First-principles data

SevenNet-0 (machine-learned potential) run on Ti3VPd8 [C2/m] finished: transverse elastic wave velocity in the polycrystal = 1.915 km s⁻¹, Debye temperature derived from elastic moduli = 260.1 K
PBEsol run on Hf3WC4 [C2/m], (010) surface plane, 8.0 Å thin film finished: work function Φ = 3.59 eV
HSE06 run on Ca2AlF8 [C2/m], (100) surface plane, 4.4 Å thin film (remark: doubtful: it includes the strain energy of another functional's geometry) finished: surface energy = 0.56 J/m2
r²SCAN+SOC run on Y2Pd5Si2 [P4/mmm], Ge substituting for Si (Ge(Si)), sublattice concentration 1/8 finished: density of states within about 0.4 eV of the Fermi energy = 0.327 states/eV per atom